First-principles data

* Cu2Al2SeS3 (space group C2), (001) surface, ending in Cu over Se, from the bulk band edges: HSE06 ionization energy 5.99 eV
* monoclinic dibarium titanate, (011)-oriented surface, O-terminated, with O and Ba beneath, from the bulk band edges: HSE06 ionization energy 5.76 eV
* Na4SnO4 (space group P-1), (011) surface, ending in Na over NaO, from the bulk band edges: r2SCAN ionization energy 4.82 eV
* orthorhombic BaMg2Ti2O7 (space group Imm2, orthorhombic), (010)-oriented surface, TiO2-terminated, with O beneath, from the bulk band edges: r2SCAN ionization energy 5.87 eV
* orthorhombic BaAlF5 (barium aluminum pentafluoride) (space group P212121, orthorhombic), (110)-oriented surface, terminated by half a plane of F, with F beneath, from the bulk band edges: r2SCAN ionization energy 9.31 eV
* orthorhombic Mg3HgS4 (space group Pmn21, orthorhombic), (010)-oriented surface, MgHgS2-terminated, with Mg2S2 beneath, from the bulk band edges: HSE06 ionization energy 7.09 eV
* α-Gd2NCl3, (100)-oriented surface, Cl-terminated, with Gd beneath, from the bulk band edges: HSE06 ionization energy 7.51 eV
* NaMnF4 (space group P21/c), (10-1) surface, ending in F over F and NaMn, from the bulk band edges: HSE06 ionization energy 8.64 eV
* triclinic BaCoP2O7 (space group P-1, triclinic), (001)-oriented surface, BaO-terminated, with PO2 beneath, from the bulk band edges: r2SCAN+U ionization energy 5.82 eV
* tetragonal Cu2InGaS4 (space group I-4, tetragonal), (110)-oriented surface, S-terminated, with CuGa beneath, from the bulk band edges: r2SCAN ionization energy 5.33 eV
* trigonal ZnSbAsO6 (space group P-31c, trigonal), (10-12)-oriented surface, terminated by 2 O, with O beneath, from the bulk band edges: r2SCAN ionization energy 8.42 eV
* orthorhombic Ba3Cu2O5 (space group Immm, orthorhombic), (112)-oriented surface, Cu-terminated, with O beneath, from the bulk band edges: HSE06 ionization energy 5.15 eV
* KMnAs (space group P4/nmm), (001) surface, ending in K over As, from the bulk band edges: HSE06 (remark: The ionisation energy lies outside the usual range, so it may be wrong) ionization energy 1.80 eV
* Mg2Cd2Te3Se (space group C2), (100) surface, ending in Cd (out of MgCd) over 2 Te, MgCd and TeSe, from the bulk band edges: r2SCAN+rVV10 ionization energy 5.71 eV
* monoclinic La2O(CN2)2 (space group C2/c, monoclinic), (110)-oriented surface, N-terminated, with C beneath, from the bulk band edges: HSE06 ionization energy 6.45 eV
* orthorhombic perovskite scandium chromite, (121)-oriented surface, O-terminated, with 2 O, O, O, Sc and Sc beneath, from the bulk band edges: r2SCAN+U ionization energy 6.20 eV
* spinel zinc gallium oxide (space group Fd-3m, cubic), (111)-oriented surface, terminated by half a plane of Ga, with Zn beneath, from the bulk band edges: r2SCAN ionization energy 5.51 eV
* rhombohedral LiNO3 (lithium nitrate) (space group R-3c, rhombohedral), (10-14)-oriented surface, O-terminated, with LiNO beneath, from the bulk band edges: r2SCAN ionization energy 7.62 eV
* melilite Sr2CoSi2O7, (101)-oriented surface, terminated by O (out of 3 O), with Sr, 2 O (out of 3 O) and Si beneath, from the bulk band edges: r2SCAN+U ionization energy 4.85 eV
* Tb2Si2O7 (space group P-1), (01-1) surface, ending in O over TbO2, from the bulk band edges: HSE06 (remark: 4f levels left out) ionization energy 7.53 eV
* Fe2TiSi (space group Fm-3m), (110) surface, ending in Fe2TiSi over Fe2TiSi, from the bulk band edges: HSE06 ionization energy 4.67 eV
* SrHo2S4 (space group Pnma), (001) surface, ending in S over S and Sr, from the bulk band edges: HSE06 (remark: 4f levels left out) ionization energy 6.39 eV
* WSiO5 (space group C2/c), (110) surface, ending in Si over 2 O, from the bulk band edges: HSE06 ionization energy 9.25 eV
* tetragonal Ge3Si (space group P-4m2, tetragonal), (101)-oriented surface, terminated by half a plane of Ge, with GeSi beneath, from the bulk band edges: HSE06 ionization energy 4.96 eV